Simulation summary

## N solute at the Σ = 27 (115)[1-10] symmetrical tilt boundary in face-centred cubic Cu, interstitial, 1.0 solute atoms per nm²
DFT (r2SCAN) results
remark: may depend on the cell's size
minimum N-Cu distance: 1.91 angstrom
net atomic charge of the N solute from Bader analysis: -1.22 e
Δδ$_n$ (normal expansion, relative to clean GB): 0.05 angstrom

## ZrSiO4 (I41/amd), Nb on Zr's site
r2SCAN with HSE06 band edges results
remark: such peaks were too low in GaN; this method missed its lab check on levels
luminescence peak if a centre of charge 0 captures a hole radiatively: 3.21 eV

## bare Rh(111), band of the C-H stretch of CH3 bonded to C (the lower in wavenumber of 2 such; one mode per cell) at the reacting site before the step Et* + H* → C2H6 (earlier: C2H6 dissociates at a bond to H), 1.0 nm² cell
r2SCAN+rVV10 results
remark: such values missed their lab check in r2SCAN+rVV10
harmonic vibrational frequency: 2760 1/cm
Morse-corrected vibrational frequency: 2630 1/cm
harmonic vibrational frequency upon H-to-D isotopic substitution: 2013 1/cm

## Al(CH$_3$)$_2$F* on Al-terminated Ni$_2$Al$_3$(10-11)
r2SCAN+rVV10//rev-vdW-DF2 results
remark: the same calculation in rev-vdW-DF2 missed its lab check on binding energies
harmonic-oscillator adsorption free energy at 10 Pa, 200 °C: -0.57 eV
harmonic-oscillator adsorption free energy at 10 Pa, 300 °C: -0.31 eV
harmonic-oscillator adsorption free energy at 10 Pa, 400 °C: -0.06 eV

## dissociation of adsorbed CH$_2$C(CH)N into adsorbed CHC(CH)N and H on the Co/Si-terminated CoSi$_2$(110) surface
rev-vdW-DF2 results
C-H separation at the saddle point for the dissociating bond: 1.82 angstrom
magnitude of the TS imaginary frequency with the slab atoms held fixed: 630 1/cm
transition-state net Bader charge of the adsorbate: -2.73 e
change in forward activation energy on including zero-point energy: -0.14 eV

## otherwise clean GaN(10-10), with one In atom in the nearest like top site that isn't bonded to the site, reaction NH3(g) + CH3* → NH2* + CH4(g) (exchange with a surface group; the molecule's H atom bonds to the surface group's C atom, and the rest of the molecule stays on the surface) at a surface Ga atom, a neighbouring N bears H, 1.32 nm² cell
r2SCAN+rVV10 results
ZPE correction to the adsorption energy of the unreacted adsorbed state: 0.13 eV
ZPE contribution to the overall reaction energy, with reactants and products both at infinite separation: 0.04 eV

## near-interface V_Ga at HfO$_2$/GaAs(110), 3.3 Å into the GaAs from interface 2, the lower (110) face of GaAs against HfO2, at a site bonded to 4 As
hybrid DFT (HSE06) results
remark: one site in one model; a metastable level; the defect moves or rebonds away from this site; includes a wider rearrangement of the stack; not converged with the cell's size; this method missed its lab check
ε(+3/+2) − E$_{VBM}$, GaAs: 0.43 eV
E$_C$ − E$_t$ (+3/+2, GaAs): 0.82 eV
(+3/+2) charge transition level above the VBM of amorphous HfO$_2$: 3.57 eV
separation between the amorphous HfO$_2$ conduction-band edge and the +3/+2 trap level, E$_C$ − E$_t$: 1.98 eV

## amorphous ternary oxide containing indium and gallium in a mole ratio of 1 to 5, O atom (bonded to 3 Ga; 2.87 Å from the defect) at an O vacancy holding one H (charge -1; as H on metal; the missing O was bonded to 1 In and 2 Ga; nearest metals Ga at 1.8 Å, In at 2.1 Å, Ga at 2.1 Å, Ga at 3.4 Å and Ga at 3.6 Å)
DFT (r2SCAN) results
remark: not checked against measurements; a learned potential made the glass; metals trap two of the electrons, and in HSE06 such forms are almost never as stable as charge +1; without the cell's charged background, about 0.2 eV higher per unit of positive charge; with the core hole its sign may differ
initial-state ΔBE(O 1s) vs. the O mean in the defect-free film: 0.35 eV
initial-state contribution to the O 1s binding energy shift, referenced to the same atom with no defect present: 0.07 eV

## Si(100)-(2×1), with one F on each dimer atom, etch step (*Ge)2(*SiF)SiF + F(g) → Si-F-Si, with the radical bridging the two atoms whose bond has parted (F• breaking the Si-Si dimer bond; Ge in place of two of the site's Si neighbours), 1.18 nm² cell
rev-vdW-DF2//r2SCAN+rVV10 results
remark: not checked against measurements; the product isn't quite the equation's
ΔE$_{rxn}$ (separated reactants → product, most favourable site found): -4.13 eV

## a-In–Ga–Zn–O with cation ratio In:Ga:Zn = 1:4:1, O atom (of those within 4 Å) whose 1s level changes most at an O vacancy (charge +2)
LAK on r2SCAN geometries results
remark: such values missed their lab check; a learned potential made the glass; most sites include a lasting rearrangement of the glass
average absolute ¹⁷O quadrupole coupling constant C_Q for the 3 sites where O is bonded to 1 Ga and 2 Zn: 4.06 MHz
average absolute ¹⁷O quadrupole coupling constant C_Q for the 3 sites where O is bonded to 2 In and 2 Ga: 2.70 MHz
average absolute ¹⁷O quadrupole coupling constant C_Q for the 5 sites where O is bonded to 1 In and 2 Ga: 4.80 MHz
⟨abs(C_Q)⟩ of ¹⁷O over 3 sites bonded to 1 In, 1 Ga and 1 Zn: 5.08 MHz

## sinoite (disilicon dinitride oxide), substitutional Sc impurity at the Si site (ScSi), charge 0, spin 1/2, about C1 symmetry, nucleus: O with 2 Si at 1.61 to 1.64 Å, 2.64 Å from the atom with the most spin
hybrid DFT (HSE06) results
¹⁷O hyperfine coupling (A$_{xx}$ + A$_{yy}$ + A$_{zz}$)/3: -13.2 MHz
¹⁷O anisotropic HFCC A$_{aniso}$ (A∥ = A$_{iso}$ + 2A_aniso): -4.67 MHz
¹⁷O quadrupolar coupling constant C$_Q$: -5.22 MHz
EFG asymmetry parameter η: 0.22
Voronoi spin population of the atom: 0.025 electrons
s contribution to the site's PAW-sphere spin magnetisation: 0.002 electrons

## amorphous ternary oxide containing gallium and zinc in a mole ratio of 1 to 5, Zn atom (bonded to 4 O; to 3 O without the defect; 3.90 Å from the defect) at interstitial H (charge -1; as H on metal; nearest metals Zn at 1.6 Å, Zn at 1.7 Å, Zn at 3.1 Å, Zn at 3.5 Å and Ga at 3.5 Å)
DFT (r2SCAN) results
remark: such values missed their lab check; a learned potential made the glass; usually not the lowest form at this charge; includes a lasting rearrangement of the glass
⁶⁷Zn quadrupole coupling C_Q (eQV_zz/h): 18.4 MHz
EFG asymmetry parameter η: 0.81

## oxygen vacancy near the a-La$_2$O$_3$/a-HfO$_2$ interface, 0.5 Å into the amorphous HfO2 from interface 1
DFT (r2SCAN) results
remark: one site in one model; shallow levels aren't counted; a lower structure may be missing
stable defect charge at E$_F$ − E$_V$ = 0, with E$_V$ that of a-La$_2$O$_3$: 2 e
stable defect charge for the Fermi level at the bottom of the conduction band of amorphous La$_2$O$_3$: -1 e

## clean ZnO(10-10) (wurtzite), reaction MeOH → OMe* + H* (dissociative adsorption), 1.34 nm² cell
transition-state theory on rev-vdW-DF2//r2SCAN+rVV10 results
remark: r2SCAN+rVV10 missed its lab check on barriers
base-10 logarithm of the rate constant (s⁻¹) at 100 °C, with the adsorbed state as the initial state: 6.3
base-10 logarithm of the rate constant (s⁻¹) at 200 °C, with the adsorbed state as the initial state: 7.8
base-10 logarithm of the rate constant (s⁻¹) at 300 °C, with the adsorbed state as the initial state: 8.8
base-10 logarithm of the rate constant (s⁻¹) at 400 °C, with the adsorbed state as the initial state: 9.5

## a-In–Ga–Zn–O with cation ratio In:Ga:Zn = 3:2:1, In atom (bonded to 6 O and 1 H; to 6 O without the defect; 2.26 Å from the defect) at interstitial H (charge -1; as H on metal; nearest metals Ga at 1.6 Å, In at 2.3 Å, Zn at 2.7 Å, In at 2.8 Å and In at 3.3 Å)
DFT (r2SCAN) results
remark: not checked against measurements; a learned potential made the glass; usually not the lowest form at this charge; without the cell's charged background, about 0.2 eV higher per unit of positive charge; with the core hole its sign may differ
initial-state ΔBE(In 1s) vs. the In mean in the defect-free film: 0.32 eV
initial-state contribution to the In 1s binding energy shift, referenced to the same atom with no defect present: 0.14 eV

## bare (0001) surface of α-Al$_2$O$_3$, ordered monolayer of the carboxylic acid C12H25NO2 (R-COOH → RCOO* + H*, R = 11-aminoundecyl, H* on a surface anion), 3.41 molecules per nm², 2 per cell
rev-vdW-DF2 results
remark: this kind of calculation missed its lab check
height of the monolayer's topmost atom above that of the uncoated surface, excluding hydrogen atoms: 11.8 angstrom

## ZrB2 (P6/mmm), Ge migration by the vacancy mechanism, on Zr's site, paired with a vacancy of Zr, rich limits set by the pure elements or spontaneous vacancies, ignoring other compounds
PBEsol on r2SCAN geometries results
remark: the same calculation in r2SCAN missed its lab check; may not be converged with the cell's size; diffusion in real samples may be far faster
Q with thermal equilibrium vacancies (Zr-rich limit): 9.67 eV
Q with thermal equilibrium vacancies (B-rich limit): 6.43 eV

## tetragonal MoSi$_2$(110) ∥ TiN(001) coincidence interface with S on an Mo site, one solute atom per 1.06 nm², matched at 6:12 surface cells, rotated by 1.7°, TiN strained by 2.7% and -3.8%
RPBE results
remark: not checked against measurements; an idealized interface, with no sites tried inside the TiN; the solute relaxes over 1 Å off that site
impurity segregation energy at the most favourable site with respect to a substitutional lattice site in bulk MoSi$_2$ (negative = exothermic): -3.61 eV

## gas-phase formation of InH$_3$ and AlH$_2$Cl from InH$_2$Cl and AlH$_3$ via ligand exchange
ωB97M-V//ωB97X-D3(BJ) results
remark: not checked against measurements
ΔH$_r$(T = 298 K): -40.0 kJ/mol
free enthalpy of reaction Δ$_r$G at 100 °C and 1 bar: -39.6 kJ/mol
free enthalpy of reaction Δ$_r$G at 200 °C and 1 bar: -39.5 kJ/mol
free enthalpy of reaction Δ$_r$G at 300 °C and 1 bar: -39.3 kJ/mol
free enthalpy of reaction Δ$_r$G at 400 °C and 1 bar: -39.2 kJ/mol

## gallium monophosphide, substitutional Cr impurity at the Ga site (CrGa), charge -2, spin 5/2, about Td symmetry
r2SCAN on HSE06 geometries results
total chromium spin population: 4.09 electrons
total gallium spin population: 0.45 electrons
total phosphorus spin population: 0.46 electrons

## polar orthorhombic (Pca21) ZrO2 with Ge on 3.12% of the cation sites and Ce on 3.12% of the cation sites, stress-free, one quasi-random Zr30GeCeO64 cell, uniform polarization reversal through the tetragonal structure
HSE06 on r2SCAN+rVV10 geometries results
calculated E$_{gap}$ (at the transition state): 4.11 eV

## O-vacancy defect near the interface between Al$_2$O$_3$ and Si(001), 1.0 Å into the amorphous Al2O3 from interface 2, the lower (001) face of Si against Al2O3, at a site bonded to 2 Al + 1 Si
TASK results
remark: one site in one model; shallow levels aren't counted; a nearby site is lower; a lower state of another sort isn't counted
Fermi-level-independent charge state within the band gap of Si: 0.00 e

## ligand dissociation over Al-terminated NiAl(100) (*Ni(CH$_3$CH(CH$_3$)NC(CH$_3$)NC(CH$_3$)CH$_3$) → *Ni + *CH$_3$CH(CH$_3$)NC(CH$_3$)NC(CH$_3$)CH$_3$)
rev-vdW-DF2 results
remark: an earlier saddle may be higher
Ni-N separation at the saddle point for the dissociating bond: 3.52 angstrom
magnitude of the TS imaginary frequency with the slab atoms held fixed: 82 1/cm
transition-state net Bader charge of the adsorbate: -2.78 e
change in forward activation energy on including zero-point energy: -0.01 eV

## first intermediate (INT1) of the OH⁻-induced Si-Si bond cleavage in SiH$_2$(SiH$_3$)-SiH$_3$ (silicon cluster model) in water, 4 further explicit waters, etchant at 1 mol/L, associative path; at this point: adduct
ωB97M-V/SMD//B3LYP-D4 results
bond order (Wiberg) of the Si–Si linkage to the departing fragment: 0.97
IAO net charge q(Si) of the central atom: 0.40 e
q$_{IAO}$(leaving Si): 0.34 e
new-bond Si–O Wiberg index: 0.35